{"formula": "gaseous MnCl3", "xc": "PBE0-D3(BJ)", "min. d(Mn-Cl) (central atom–ligand) [Å]": 2.120, "longest Mn-Cl bond length, centre to ligand [Å]": 2.136, "IAO charge on the central Mn [e]": 1.35, "central-atom Mn charge from Bader charge analysis [e]": 1.53}